First-principles data

GeSnSSe [Cm, monoclinic] by PBEsol => transverse speed of sound in a polycrystal 1.992 km/s, elastic Debye temperature 231.6 K